Simulation summary

F/H-terminated AlN(10-10) (one F per surface Al, one H per surface N), etch step *NH + HF(g) → F (on 1 Al) + *NH-H (HF splitting its H-F bond), 0.93 nm² cell by transition-state theory on r2SCAN+rVV10 (remark: not checked against measurements) → log10 of the forward rate per vacant site (s⁻¹) from the gas at a reactant partial pressure of 1 Torr and 25 °C -16.3, log10 of the forward rate per vacant site (s⁻¹) from the gas at a reactant partial pressure of 1 Torr and 250 °C -8.4, log10 of the forward rate per vacant site (s⁻¹) from the gas at a reactant partial pressure of 1 Torr and 600 °C -4.1, log10 of the rate constant in s⁻¹ for reaction from the adsorbed state at 25 °C -15.5, log10 of the rate constant in s⁻¹ for reaction from the adsorbed state at 250 °C -3.9, log10 of the rate constant in s⁻¹ for reaction from the adsorbed state at 600 °C 2.3
In-Ga-O in the amorphous phase (In:Ga at. ratio 3:1), Ga atom (neighbours O at 1.85, 1.86 and 1.92 Å; nearest metal In at 3.16 Å; 1.8 Å from the defect) with the most spin in its sphere at an O vacancy (charge +1; the missing O was bonded to 2 In and 1 Ga; nearest metals Ga at 1.8 Å, In at 2.5 Å, In at 2.6 Å, Ga at 2.9 Å and In at 3.6 Å) by HSE06 on r2SCAN geometries (remark: a learned potential made the glass; it may ionize in a larger cell; this form is never the stable one in HSE06) → s contribution to the local spin moment in the PAW sphere 0.119 electrons, α minus β p-electron population in the atom's PAW sphere 0.111 electrons, atomic d spin population ρ_d within the PAW radius 0.004 electrons
gaseous NiH(dmap)⁺, doublet, cation of: (1-dimethylamino-2-propoxo)hydridonickel by ωB97X-D3(BJ) → Hirshfeld partial charge on nickel 0.47 e, partial charge (Hirshfeld) of the lone H on central Ni -0.03 e, Hirshfeld charge on the 1-dimethylamino-2-propoxo ligand 0.56 e, spin population (Hirshfeld) of the nickel atom 0.69, Hirshfeld atomic spin population of the lone hydrogen atom on the central nickel -0.03, Hirshfeld spin population on the 1-dimethylamino-2-propoxo ligand 0.34
hydroxylated m-HfO₂(-111) with 2.3 terminal and 2.3 bridging OH/nm², etch step HF(g) → F (on 1 Hf) + H (on 1 O) (HF splitting its H-F bond, starting over Hf and O), 1.31 nm² cell by HSE06-D3(BJ)//r2SCAN+rVV10 (remark: not checked against measurements) → ΔE_rxn (separated reactants → product) -1.64 eV
CH₂C(CH)O* dissociation into CHCO* and CH₂* on Cu(111) by optB88-vdW//rev-vdW-DF2 (remark: not checked against measurements) → ΔE_rxn (species adsorbed separately) 0.51 eV
single V atom on a freestanding h-BN sheet, one layer thick, with one N atom removed, where it lands from above by r2SCAN+rVV10 (remark: this method missed its lab check) → h above the central plane of the sheet 1.78 Å
alpha-quartz SiO₂ (P3₂21), fluorine in an interstitial position (Fᵢ), charge 0, spin 1/2, about C1 symmetry, nucleus: Si with 4 O at 1.59 to 1.62 Å, 3.63 Å from the atom with the most spin by r2SCAN on HSE06 geometries → net spin within the atom's Voronoi cell 0.006 electrons
bare W(110), reaction MoCl5 → MoCl4* + Cl* at a full inhibitor layer of 1,2-ethanedithiol (bound by ethanedithiol → C2H4* + 2 S* + H2; 2.0 per nm²), less one molecule per cell,, 1.48 nm² cell, gas at 10 Pa by transition-state theory on r2SCAN+rVV10 (remark: not checked against measurements; the inhibitors move aside, over an unknown barrier; with estimated vibrations) → common logarithm of the net per-site reaction rate in s⁻¹ at 250 °C, competition from other reactions ignored 4.1, common logarithm of the net per-site reaction rate in s⁻¹ at 400 °C, competition from other reactions ignored 4.1, common logarithm of the net per-site reaction rate in s⁻¹ at 550 °C, competition from other reactions ignored 4.0
Mo (Im-3m), He in an interstitial site at the coherent twin boundary with (112) twin plane by r2SCAN (remark: not checked against measurements; may not be converged with the cell's size) → minimum segregation energy over the fault sites (E_seg < 0 when bound) -0.783 eV
amorphous In-Ga-Zn oxide (In:Ga:Zn = 3:1:2), Ga atom (bonded to 4 O; 3.60 Å from the defect) at interstitial H (charge -1; as H on metal; nearest metals Zn at 1.8 Å, In at 1.9 Å, In at 2.8 Å, Zn at 3.1 Å and Ga at 3.3 Å) by r2SCAN (remark: not checked against measurements; a learned potential made the glass; usually not the lowest form at this charge; without the cell's charged background, about 0.2 eV higher per unit of positive charge; with the core hole its sign may differ) → Ga 1s binding energy shift without final-state effects, relative to the Ga average in the defect-free film -0.06 eV, initial-state gallium 1s core-electron binding energy minus that of the same atom without the defect -0.03 eV
amorphous HfF₄, reaction Hf* + F* + HI(g) → HfI* + HF(g) at a top Hf atom (originally bonded to 6 F), 1.39 nm² cell by ωB97M-V//r2SCAN+rVV10 (remark: not checked against measurements; one site of one small amorphous model) → ΔE_rxn for the ligand-uptake step 0.30 eV
amorphous In-Ga-Zn oxide (In:Ga:Zn = 1:3:6), hydroxyl's O at interstitial H (charge +1) by r2SCAN with half a core hole (remark: such values missed their lab check; a learned potential made the glass; some sites aren't minima in HSE06; some sites include a lasting rearrangement of the glass) → variability (1 SD) of the shift in the intensity-weighted mean energy of the O K-edge absorption across 15 sites 0.18 eV, mean O K-edge XAS centroid shift for the 3 sites bonded to 1 Ga and 1 Zn, relative to the same atom in the defect-free structure 1.38 eV, mean O K-edge XAS centroid shift for the 3 sites bonded to 1 In and 2 Zn, relative to the same atom in the defect-free structure 1.39 eV, shift of the centroid of the O K-edge absorption (relative to the same atom without the defect, mean over the 3 sites where it's bonded to 3 Zn) 1.29 eV
the gas-phase ion-pair formation e⁻ + SiH2=NH → SiHNH⁺ (rearranged) + H⁻ + e⁻, parent molecule: silanimine by B2GP-PLYP-D3(BJ)//ωB97X-D3(BJ) (remark: not checked against measurements) → 0 K thermochemical threshold energy 8.86 eV
unsupported (101) nanosheet comprising 8 cationic layers of orthorhombic Pca21-ZrO₂, polar axis c, with 3 HF taken up on each face per 37 Å² cell by r2SCAN+rVV10 (remark: not checked against measurements; it may have no barrier to the lower form; only metastable) → mean bond length of F bound to 1 cation (at the polarization's negative face) 1.97 Å, mean Bader charge of F bound to 1 cation (at the polarization's negative face) -0.73 e, average bond length of 2-fold coordinated F at the negative polar surface 2.13 Å, mean Bader charge on F atoms coordinated to 2 cations on the negatively poled surface -0.78 e, average bond length of 3-fold coordinated O at the negative polar surface 2.10 Å, mean Bader charge on O atoms coordinated to 3 cations on the negatively poled surface -1.30 e
β-Ga₂O₃, nitrogen in an interstitial position (Nᵢ), charge +1, spin 1, about Cs symmetry, nucleus: O with 3 Ga at 1.84 to 1.94 Å, 3.4 Å from the atom with the most spin, mean of 2 alike by HSE06 → principal component of A(¹⁷O) with the smallest absolute value -2.48 MHz, ¹⁷O principal hyperfine coupling constant (middle by magnitude) -2.61 MHz, largest-magnitude principal value of the ¹⁷O hyperfine tensor -6.67 MHz, core-polarization contribution to the ¹⁷O isotropic hyperfine coupling constant 0.91 MHz
dissociation of NbFCl₂ into NbFCl and Cl in the gas phase by r2SCAN-D4//ωB97X-D3(BJ) (remark: not checked against measurements) → bond dissociation energy D_0 4.47 eV
the aqueous cleavage of the Si-N bond of Si(NH2)2F-NHSiH3 (a cluster model of silicon nitride) by water (helped by ethylenediamine), 3 further explicit waters, etchant at 1 mol/L, associative path by ωB97M-V/SMD//B3LYP-D4 (remark: this method missed its lab check; probably overstates the barrier, as another protonated group would leave first; ωB97M-V's Si-N barriers are far below those from measured etch rates) → Δ‡G at 25 °C (greatest increase from the reactants or any preceding local minimum, counting those off the path) 56.3 kJ mol⁻¹, common logarithm of the transition-state theory (TST) rate per bond per second in 1 molar etchant at 25 °C 2.9
amorphous Ta₂O₅ with 4.7 OH per 100 Å² of surface, reaction O-H* + MoCl5 → O-MoCl4* + HCl at a full inhibitor layer of butanethiol (bound by BuSH + OH* → C4H9S* + H2O; 3.1 per nm²), less one molecule per cell,, 1.27 nm² cell, gas at 10 Pa by transition-state theory on r2SCAN+rVV10 (remark: not checked against measurements; from a constrained structure, not a true saddle; one patch of a glass that a learned potential made; the products lie above the transition state; the slab has a lower form; with estimated vibrations) → log10 of the forward prefactor in s⁻¹ at 400 °C, with the adsorbed state as the initial state 13.0
intermetallic Al₃Li (Pm-3m), nitrogen in an interstitial position (Nᵢ) by r2SCAN (remark: not checked against measurements; may not be converged with the cell's size) → defect formation energy relative to the lowest-energy N site at the Al-rich limit where a native defect becomes spontaneous 0.00 eV, defect formation energy relative to the lowest-energy N site at the Li-rich limit where a native defect becomes spontaneous 0.00 eV, defect formation energy relative to the lowest-energy N site, with chemical potentials halfway between their extremes 0.00 eV
gas-phase dissociative ionization e⁻ + Ir(C5Me5)(C2H4)2 → Ir(C5Me5)(C2H4) + C2H4⁺ + 2 e⁻ by B2GP-PLYP-D3(BJ)//ωB97X-D3(BJ) (remark: not checked against measurements) → 0 K thermochemical threshold energy 12.47 eV
2H-WS2 (P63/mmc) with N on 1.56% of the S sites (5.7×10²⁰ cm⁻³), bulk layered crystal, periodic array of neutral dopants, at the undoped r2SCAN+rVV10 lattice, no spin-orbit coupling by r2SCAN on r2SCAN+rVV10 geometries (remark: not checked against measurements) → free holes per dopant 1
amorphous In₂O₃, O atom (bonded to 3 In; 2.90 Å from the defect) at interstitial H (charge -1; as H on metal; nearest metals In at 1.8 Å, In at 2.0 Å, In at 2.5 Å, In at 3.3 Å and In at 3.7 Å) by r2SCAN (remark: not checked against measurements; a learned potential made the glass; usually not the lowest form at this charge; without the cell's charged background, about 0.2 eV higher per unit of positive charge; with the core hole its sign may differ) → O 1s binding energy shift without final-state effects, relative to the O average in the defect-free film -0.10 eV, initial-state oxygen 1s core-electron binding energy minus that of the same atom without the defect -0.05 eV
Fe_Ti–V_O at the 180° (100) DW in t-PbTiO₃, with a and b clamped to SrTiO3, charge +1, defect at (0.5, 0.5, 0.5) and (0, 0.5, 0.5) of the non-polar parent's cell, one defect per 65 Å² of wall by r2SCAN+rVV10 → minimum Fe bond length at the lowest-energy domain-wall site 1.87 Å, Bader atomic charge of Fe in the minimum-energy configuration at the domain wall 1.77 e, magnetic moment of Fe (at its best place at the wall) 4.00 μB, min. Fe bond length (preferred domain) 1.85 Å, Bader charge of Fe in its preferred domain 1.75 e, magnetic moment of Fe (in its preferred domain) 3.98 μB
anatase TiO2 with 1 Sn for Ti in 8 formula units, (101) film at -2% biaxial strain, space group Cm by r2SCAN+rVV10 (remark: not checked against measurements) → calculated band gap 2.60 eV
TiN(001)/m-HfO₂(010)/TiN(001) stack with 7.5 extra O atoms per nm², Hf atom (bonded to 6 O at 1.96 to 2.23 Å; 3.0 Å into the monoclinic HfO2(010) from the electrode's outer plane) in a stack by r2SCAN (remark: one small model of the interface) → ground-state QTAIM charge of Hf 2.70 e, electron accumulation on the atom upon its core ionization, counted over bands within approx. 1 eV of the Fermi level 0.09
amorphous In-Ga-Zn oxide (In:Ga:Zn = 3:2:1), O atom (bonded to 4 In; 3.25 Å from the defect) at an O vacancy holding one H (charge -1; as H on metal; the missing O was bonded to 2 In, 1 Ga and 1 Zn; nearest metals Ga at 2.1 Å, In at 2.1 Å, Zn at 2.4 Å, In at 2.5 Å and In at 3.6 Å) by HSE06 on r2SCAN geometries (remark: such values missed their lab check; a learned potential made the glass; metals trap two of the electrons, and in HSE06 such forms are almost never as stable as charge +1; includes a lasting rearrangement of the glass) → C_Q(¹⁷O) 2.44 MHz
N on O's site in amorphous InGaZnO4 (cooled at 270 K/ps), at an O site originally bonded to Ga at 1.84 Å, Zn at 2.05 Å, In at 2.14 Å, Zn at 2.18 Å by DD-PBE0 (remark: a learned potential made the glass; not checked against measurements, and a related check on crystals missed; a single hole may be bound too weakly; one site in one model) → donor ionization energy (0/1+) 1.80 eV, acceptor level (1-/0) below E_c 1.56 eV, donor level (0/1+) above E_v 1.54 eV, acceptor ionization energy (1-/0) 1.79 eV
hydroxylated anatase TiO2(001), with 4.7 terminal OH per nm², reaction O-H* + TiCl4 → O-TiCl3* + HCl (first ligand exchange), 1.28 nm² cell by rev-vdW-DF2//r2SCAN+rVV10 (remark: not checked against measurements) → reaction energy from separated reactants to separated products, best site found -0.22 eV
4H-SiC, boron in an interstitial position (Bᵢ), 4H polytype, charge +3, no free-carrier scattering, 1e20 defects/cm³, averaged over directions by r2SCAN + T-matrix and Boltzmann transport (remark: this method missed its lab check on dopants that give free carriers; the defect's scattering is probably a little low) → phonon thermal conductivity at 300 K including only the defect's force-constant perturbation and not its mass 317 W/mK
reaction RhO(chd)* → Rh(chd)* + O* on Rh(111), chd: 1,3-cyclohexadiene by RPBE//rev-vdW-DF2 (remark: the top lies below the separated reactants or products) → activation energy from the adsorbed reactant -0.03 eV
a 4-atom Ir cluster on graphene, lowest heaped or upright form by r2SCAN+rVV10 → smallest Ir-Ir separation within the cluster 2.29 Å, d_min(C_surf) 2.20 Å, Bader net charge on the supported cluster (positive = electron-deficient) 0.28 e, cluster-projected net spin moment, Hirshfeld scheme 2.2 μ_B, energy to detach the cluster from the support with its shape held frozen (positive if bound) 1.46 eV
gaseous LaCl3(OMe2), name: trichloro(dimethyl ether)lanthanum by binary-encounter-Bethe (BEB) theory on Hartree-Fock orbitals with an ωB97M-V threshold (remark: not checked against measurements; Hartree-Fock's electronic state may differ from DFT's) → maximum total electron-impact ionization cross section 21.2 Å², peak position of the electron-impact ionization cross section 72 eV